Computed values

Calculations on GaMo3S6 (space group Imm2) with HSE06 yield a calculated fundamental gap including spin–orbit effects of 1.67 eV.